{"compound": "amorphous indium gallium zinc oxide with an atomic ratio of In:Ga:Zn = 3:2:1", "system": "O atom (bonded to 2 In and 1 Ga; 3.58 Å from the defect) at an O vacancy (charge 0; the missing O was bonded to 1 In and 2 Ga; nearest metals Ga at 1.5 Å, Ga at 1.7 Å, In at 2.7 Å, Ga at 3.3 Å and Zn at 3.6 Å)", "method": "r²SCAN", "remark": "not checked against measurements; a learned potential made the glass; with the core hole its sign may differ", "initial-state O 1s core-level shift (CLS) from the mean O binding energy in the defect-free film [eV]": -0.03, "O 1s binding energy shift without final-state effects, relative to the same atom in the absence of the defect [eV]": -0.10}
{"compound": "a-InGaO (In:Ga = 1:2)", "system": "O atom (bonded to 3 Ga; 3.66 Å from the defect) (the higher in shift of 2 such) at interstitial H (charge -1; as a hydroxyl; nearest metals Ga at 2.4 Å, Ga at 2.4 Å, Ga at 2.5 Å, Ga at 2.7 Å and In at 2.9 Å)", "method": "r²SCAN", "remark": "not checked against measurements; a learned potential made the glass; metals trap two of the electrons, and in HSE06 such forms are almost never as stable as charge +1; includes a lasting rearrangement of the glass; without the cell's charged background, about 0.2 eV higher per unit of positive charge; with the core hole its sign may differ", "initial-state O 1s core-level shift (CLS) from the mean O binding energy in the defect-free film [eV]": 1.12, "O 1s binding energy shift without final-state effects, relative to the same atom in the absence of the defect [eV]": 0.25}
{"compound": "a-InGaO (In:Ga = 1:5)", "system": "O atom (bonded to 3 Ga; 3.39 Å from the defect) at interstitial H (charge +1; as a hydroxyl; nearest metals Ga at 2.4 Å, Ga at 2.5 Å, Ga at 2.6 Å, Ga at 2.8 Å and Ga at 3.1 Å)", "method": "r²SCAN", "remark": "not checked against measurements; a learned potential made the glass; includes a lasting rearrangement of the glass; without the cell's charged background, about 0.2 eV higher per unit of positive charge; with the core hole its sign may differ", "initial-state O 1s core-level shift (CLS) from the mean O binding energy in the defect-free film [eV]": -0.01, "O 1s binding energy shift without final-state effects, relative to the same atom in the absence of the defect [eV]": -0.33}
{"compound": "amorphous In-Zn oxide (In:Zn = 5:1)", "system": "O atom (bonded to 3 In and 1 Zn; 3.23 Å from the defect) at an O vacancy (charge +2; the missing O was bonded to 3 In; nearest metals In at 2.3 Å, In at 2.5 Å, In at 3.2 Å, In at 3.6 Å and In at 3.7 Å)", "method": "r²SCAN", "remark": "not checked against measurements; a learned potential made the glass; includes a lasting rearrangement of the glass; without the cell's charged background, about 0.2 eV higher per unit of positive charge; with the core hole its sign may differ", "initial-state O 1s core-level shift (CLS) from the mean O binding energy in the defect-free film [eV]": 0.62, "O 1s binding energy shift without final-state effects, relative to the same atom in the absence of the defect [eV]": -0.26}
{"compound": "amorphous In-Ga-Zn oxide (In:Ga:Zn = 5:1:3)", "system": "O atom (bonded to 1 In and 2 Zn; to 1 In, 1 Ga and 2 Zn without the defect; 1.75 Å from the defect) at an O vacancy (charge +2; the missing O was bonded to 1 In, 1 Ga and 1 Zn; nearest metals Ga at 1.8 Å, Zn at 2.1 Å, In at 2.4 Å, Zn at 3.3 Å and In at 3.4 Å)", "method": "r²SCAN", "remark": "not checked against measurements; a learned potential made the glass; without the cell's charged background, about 0.2 eV higher per unit of positive charge; with the core hole its sign may differ", "initial-state O 1s core-level shift (CLS) from the mean O binding energy in the defect-free film [eV]": -0.16, "O 1s binding energy shift without final-state effects, relative to the same atom in the absence of the defect [eV]": 0.03}
{"compound": "a-InZnO (In:Zn = 1:2)", "system": "O atom (neighbours Zn at 1.95 Å (which has 5 O), Zn at 1.95 Å (4 O), Zn at 2.01 Å (5 O), In at 2.11 Å (5 O); 3.52 Å from the defect) at an O vacancy holding one H (charge +1; as H on metal; the missing O was bonded to 1 In and 3 Zn; nearest metals Zn at 1.7 Å, Zn at 2.0 Å, Zn at 2.3 Å, In at 2.8 Å and In at 3.1 Å)", "method": "r²SCAN", "remark": "not checked against measurements; a learned potential made the glass; includes a lasting rearrangement of the glass; without the cell's charged background, about 0.2 eV higher per unit of positive charge; with the core hole its sign may differ", "initial-state O 1s core-level shift (CLS) from the mean O binding energy in the defect-free film [eV]": 0.17, "O 1s binding energy shift without final-state effects, relative to the same atom in the absence of the defect [eV]": -0.28}
{"compound": "amorphous indium gallium zinc oxide with an atomic ratio of In:Ga:Zn = 2:1:1", "system": "O atom (bonded to 1 In, 1 Ga and 1 Zn; to 2 In, 1 Ga and 1 Zn without the defect; 3.07 Å from the defect) at interstitial H (charge +1; as a hydroxyl; nearest metals Zn at 2.5 Å, In at 2.6 Å, Zn at 2.7 Å, Ga at 2.9 Å and Zn at 2.9 Å)", "method": "r²SCAN", "remark": "not checked against measurements; a learned potential made the glass; includes a lasting rearrangement of the glass; without the cell's charged background, about 0.2 eV higher per unit of positive charge; with the core hole its sign may differ", "initial-state O 1s core-level shift (CLS) from the mean O binding energy in the defect-free film [eV]": -0.17, "O 1s binding energy shift without final-state effects, relative to the same atom in the absence of the defect [eV]": -0.19}
{"compound": "InGaZnO4 in the amorphous state", "system": "O atom (neighbours In at 2.06 Å (which has 4 O), In at 2.07 Å (4 O), In at 2.17 Å (6 O); 2.48 Å from the defect) at an O vacancy (charge +2; the missing O was bonded to 3 In; nearest metals In at 2.1 Å, In at 2.2 Å, In at 2.4 Å, Ga at 3.2 Å and In at 3.3 Å)", "method": "r²SCAN", "remark": "not checked against measurements; a learned potential made the glass; without the cell's charged background, about 0.2 eV higher per unit of positive charge; with the core hole its sign may differ", "initial-state O 1s core-level shift (CLS) from the mean O binding energy in the defect-free film [eV]": 0.43, "O 1s binding energy shift without final-state effects, relative to the same atom in the absence of the defect [eV]": 0.96}
{"compound": "Ga2O3 in the amorphous state", "system": "O atom (bonded to 3 Ga; 2.50 Å from the defect) at an O vacancy with one H 2.4 Å away (charge -1; as H on metal; the missing O was bonded to 4 Ga; the metals nearest to the vacant site are Ga at 1.2 Å, Ga at 1.5 Å, Ga at 3.2 Å, Ga at 3.4 Å and Ga at 3.4 Å)", "method": "r²SCAN", "remark": "not checked against measurements; a learned potential made the glass; metals trap two of the electrons; without the cell's charged background, about 0.2 eV higher per unit of positive charge; with the core hole its sign may differ", "initial-state O 1s core-level shift (CLS) from the mean O binding energy in the defect-free film [eV]": 0.19, "O 1s binding energy shift without final-state effects, relative to the same atom in the absence of the defect [eV]": 0.19}
{"compound": "amorphous indium gallium zinc oxide with an atomic ratio of In:Ga:Zn = 2:1:2", "system": "O atom (bonded to 1 Ga and 2 Zn; 3.97 Å from the defect) at interstitial H (charge -1; as a hydroxyl; nearest metals Zn at 2.5 Å, In at 2.8 Å, In at 3.0 Å, In at 3.1 Å and Zn at 3.2 Å)", "method": "r²SCAN", "remark": "not checked against measurements; a learned potential made the glass; metals trap two of the electrons, and in HSE06 such forms are almost never as stable as charge +1; without the cell's charged background, about 0.2 eV higher per unit of positive charge; with the core hole its sign may differ", "initial-state O 1s core-level shift (CLS) from the mean O binding energy in the defect-free film [eV]": -0.02, "O 1s binding energy shift without final-state effects, relative to the same atom in the absence of the defect [eV]": -0.06}
{"compound": "a-GaZnO (Ga:Zn = 1:2)", "system": "O atom (bonded to 2 Ga and 1 Zn; 2.37 Å from the defect) at an O vacancy (charge +2; the missing O was bonded to 4 Zn; nearest metals Zn at 2.2 Å, Zn at 2.6 Å, Zn at 2.8 Å, Ga at 3.1 Å and Zn at 3.3 Å)", "method": "r²SCAN", "remark": "not checked against measurements; a learned potential made the glass; includes a lasting rearrangement of the glass; without the cell's charged background, about 0.2 eV higher per unit of positive charge; with the core hole its sign may differ", "initial-state O 1s core-level shift (CLS) from the mean O binding energy in the defect-free film [eV]": 0.51, "O 1s binding energy shift without final-state effects, relative to the same atom in the absence of the defect [eV]": -0.02}
{"compound": "a-InGaO (In:Ga = 2:1)", "system": "O atom (bonded to 3 In and 1 Ga; 3.84 Å from the defect) at an O vacancy (charge +2; the missing O was bonded to 3 In; nearest metals In at 2.2 Å, In at 2.3 Å, In at 2.5 Å, In at 3.4 Å and In at 3.4 Å)", "method": "r²SCAN", "remark": "not checked against measurements; a learned potential made the glass; without the cell's charged background, about 0.2 eV higher per unit of positive charge; with the core hole its sign may differ", "initial-state O 1s core-level shift (CLS) from the mean O binding energy in the defect-free film [eV]": 0.33, "O 1s binding energy shift without final-state effects, relative to the same atom in the absence of the defect [eV]": 0.31}
{"compound": "amorphous indium gallium zinc oxide with an atomic ratio of In:Ga:Zn = 1:4:1", "system": "O atom (bonded to 3 Ga; 2.85 Å from the defect) at interstitial H (charge -1; as H on metal; nearest metals Ga at 1.5 Å, Ga at 2.6 Å, Ga at 2.6 Å, In at 2.9 Å and Zn at 3.2 Å)", "method": "r²SCAN", "remark": "not checked against measurements; a learned potential made the glass; usually not the lowest form at this charge; includes a lasting rearrangement of the glass; without the cell's charged background, about 0.2 eV higher per unit of positive charge; with the core hole its sign may differ", "initial-state O 1s core-level shift (CLS) from the mean O binding energy in the defect-free film [eV]": -0.64, "O 1s binding energy shift without final-state effects, relative to the same atom in the absence of the defect [eV]": 0.12}
{"compound": "a-GaZnO (Ga:Zn = 5:1)", "system": "O atom (bonded to 2 Ga and 1 Zn; 2.23 Å from the defect) at interstitial H (charge -1; as a hydroxyl; nearest metals Ga at 2.4 Å, Ga at 2.6 Å, Ga at 2.7 Å, Zn at 3.0 Å and Ga at 3.2 Å)", "method": "r²SCAN", "remark": "not checked against measurements; a learned potential made the glass; metals trap two of the electrons; without the cell's charged background, about 0.2 eV higher per unit of positive charge; with the core hole its sign may differ", "initial-state O 1s core-level shift (CLS) from the mean O binding energy in the defect-free film [eV]": -0.56, "O 1s binding energy shift without final-state effects, relative to the same atom in the absence of the defect [eV]": 0.12}
{"compound": "amorphous Ga-Zn oxide (Ga:Zn = 1:1)", "system": "O atom (bonded to 1 Ga and 3 Zn; 3.19 Å from the defect) at an O vacancy (charge +2; the missing O was bonded to 2 Ga and 1 Zn; nearest metals Ga at 2.0 Å, Ga at 2.4 Å, Zn at 2.7 Å, Ga at 3.5 Å and Ga at 3.7 Å)", "method": "r²SCAN", "remark": "not checked against measurements; a learned potential made the glass; without the cell's charged background, about 0.2 eV higher per unit of positive charge; with the core hole its sign may differ", "initial-state O 1s core-level shift (CLS) from the mean O binding energy in the defect-free film [eV]": 0.27, "O 1s binding energy shift without final-state effects, relative to the same atom in the absence of the defect [eV]": -0.27}
{"compound": "a-InZnO (In:Zn = 2:1)", "system": "O atom (bonded to 2 In and 2 Zn; 3.63 Å from the defect) at interstitial H (charge -1; as a hydroxyl; nearest metals In at 2.4 Å, In at 2.5 Å, In at 2.6 Å, Zn at 2.6 Å and In at 2.9 Å)", "method": "r²SCAN", "remark": "not checked against measurements; a learned potential made the glass; the structure isn't a minimum in HSE06; it may ionize in a larger cell; metals trap two of the electrons, and in HSE06 such forms are almost never as stable as charge +1; includes a lasting rearrangement of the glass; without the cell's charged background, about 0.2 eV higher per unit of positive charge; with the core hole its sign may differ", "initial-state O 1s core-level shift (CLS) from the mean O binding energy in the defect-free film [eV]": 0.43, "O 1s binding energy shift without final-state effects, relative to the same atom in the absence of the defect [eV]": 0.20}
{"compound": "amorphous indium gallium zinc oxide with an atomic ratio of In:Ga:Zn = 3:1:2", "system": "O atom (bonded to 2 In and 2 Ga; 3.27 Å from the defect) at an O vacancy (charge +2; the missing O was bonded to 1 In, 2 Ga and 1 Zn; nearest metals Zn at 2.2 Å, Ga at 2.3 Å, Ga at 2.4 Å, In at 2.5 Å and Zn at 3.4 Å)", "method": "r²SCAN", "remark": "not checked against measurements; a learned potential made the glass; without the cell's charged background, about 0.2 eV higher per unit of positive charge; with the core hole its sign may differ", "initial-state O 1s core-level shift (CLS) from the mean O binding energy in the defect-free film [eV]": 0.11, "O 1s binding energy shift without final-state effects, relative to the same atom in the absence of the defect [eV]": 0.01}
{"compound": "amorphous indium gallium zinc oxide with an atomic ratio of In:Ga:Zn = 2:3:1", "system": "O atom (bonded to 1 In, 2 Ga and 1 Zn; 3.80 Å from the defect) at interstitial H (charge -1; as a hydroxyl; nearest metals Zn at 2.3 Å, Zn at 2.4 Å, In at 2.6 Å, Ga at 2.6 Å and Ga at 2.7 Å)", "method": "r²SCAN", "remark": "not checked against measurements; a learned potential made the glass; metals trap two of the electrons, and in HSE06 such forms are almost never as stable as charge +1; includes a lasting rearrangement of the glass; without the cell's charged background, about 0.2 eV higher per unit of positive charge; with the core hole its sign may differ", "initial-state O 1s core-level shift (CLS) from the mean O binding energy in the defect-free film [eV]": 0.37, "O 1s binding energy shift without final-state effects, relative to the same atom in the absence of the defect [eV]": 0.04}
{"compound": "amorphous In-Ga-Zn oxide (In:Ga:Zn = 2:1:3)", "system": "O atom (bonded to 2 In and 1 Ga; 1.49 Å from the defect) at interstitial H (charge +1; as a hydroxyl; nearest metals Zn at 2.4 Å, Zn at 2.5 Å, In at 2.5 Å, Ga at 2.7 Å and In at 2.7 Å)", "method": "r²SCAN", "remark": "not checked against measurements; a learned potential made the glass; includes a lasting rearrangement of the glass; without the cell's charged background, about 0.2 eV higher per unit of positive charge; with the core hole its sign may differ", "initial-state O 1s core-level shift (CLS) from the mean O binding energy in the defect-free film [eV]": -0.43, "O 1s binding energy shift without final-state effects, relative to the same atom in the absence of the defect [eV]": 0.10}
{"compound": "a-GaZnO (Ga:Zn = 2:1)", "system": "O atom (bonded to 2 Ga and 1 Zn; 3.07 Å from the defect) at interstitial H (charge +1; as a hydroxyl; nearest metals Ga at 2.4 Å, Ga at 2.6 Å, Zn at 2.6 Å, Ga at 2.6 Å and Zn at 3.2 Å)", "method": "r²SCAN", "remark": "not checked against measurements; a learned potential made the glass; without the cell's charged background, about 0.2 eV higher per unit of positive charge; with the core hole its sign may differ", "initial-state O 1s core-level shift (CLS) from the mean O binding energy in the defect-free film [eV]": -0.15, "O 1s binding energy shift without final-state effects, relative to the same atom in the absence of the defect [eV]": 0.06}
{"compound": "a-InZnO (In:Zn = 1:5)", "system": "O atom (bonded to 1 In and 3 Zn; 2.64 Å from the defect) at an O vacancy with one H 2.6 Å away (charge +1; as H on metal; the missing O was bonded to 1 In and 3 Zn; the metals nearest to the vacant site are Zn at 2.4 Å, Zn at 2.6 Å, Zn at 2.7 Å, In at 2.9 Å and Zn at 3.1 Å)", "method": "r²SCAN", "remark": "not checked against measurements; a learned potential made the glass; includes a lasting rearrangement of the glass; without the cell's charged background, about 0.2 eV higher per unit of positive charge; with the core hole its sign may differ", "initial-state O 1s core-level shift (CLS) from the mean O binding energy in the defect-free film [eV]": 0.33, "O 1s binding energy shift without final-state effects, relative to the same atom in the absence of the defect [eV]": 0.28}
{"compound": "amorphous Ga-Zn oxide (Ga:Zn = 1:5)", "system": "O atom (bonded to 2 Ga and 2 Zn; to 2 Ga and 1 Zn without the defect; 2.41 Å from the defect) at an O vacancy with one H 2.5 Å away (charge -1; as H on metal; the missing O was bonded to 1 Ga and 3 Zn; the metals nearest to the vacant site are Ga at 1.6 Å, Zn at 1.6 Å, Zn at 1.7 Å, Zn at 2.5 Å and Ga at 3.2 Å)", "method": "r²SCAN", "remark": "not checked against measurements; a learned potential made the glass; metals trap two of the electrons, and in HSE06 such forms are almost never as stable as charge +1; without the cell's charged background, about 0.2 eV higher per unit of positive charge; with the core hole its sign may differ", "initial-state O 1s core-level shift (CLS) from the mean O binding energy in the defect-free film [eV]": 0.01, "O 1s binding energy shift without final-state effects, relative to the same atom in the absence of the defect [eV]": 0.10}
{"compound": "a-InGaO (In:Ga = 1:1)", "system": "O atom (bonded to 3 In and 1 Ga; 2.36 Å from the defect) at an O vacancy (charge +2; the missing O was bonded to 1 In and 2 Ga; nearest metals Ga at 2.2 Å, Ga at 2.3 Å, In at 2.5 Å, Ga at 2.8 Å and Ga at 3.6 Å)", "method": "r²SCAN", "remark": "not checked against measurements; a learned potential made the glass; without the cell's charged background, about 0.2 eV higher per unit of positive charge; with the core hole its sign may differ", "initial-state O 1s core-level shift (CLS) from the mean O binding energy in the defect-free film [eV]": 0.82, "O 1s binding energy shift without final-state effects, relative to the same atom in the absence of the defect [eV]": 0.64}
{"compound": "a-InGaO (In:Ga = 3:1)", "system": "O atom (bonded to 4 In; 2.99 Å from the defect) at an O vacancy (charge +2; the missing O was bonded to 4 In; nearest metals In at 2.2 Å, In at 2.4 Å, In at 2.7 Å, In at 2.7 Å and In at 3.3 Å)", "method": "r²SCAN", "remark": "not checked against measurements; a learned potential made the glass; includes a lasting rearrangement of the glass; without the cell's charged background, about 0.2 eV higher per unit of positive charge; with the core hole its sign may differ", "initial-state O 1s core-level shift (CLS) from the mean O binding energy in the defect-free film [eV]": 0.09, "O 1s binding energy shift without final-state effects, relative to the same atom in the absence of the defect [eV]": 0.09}